First-principles data

KNa5Bi2 (P4/mmm, tetragonal), element: Na by r2SCAN+rVV10 → mean binding energy of Na in the voids -0.28 eV per atom, mean voltage on filling with Na -0.28 V, swelling on filling with Na 70.7 %, Na atoms taken up per formula unit 4, energy above rivals once filled with Na 100 meV per atom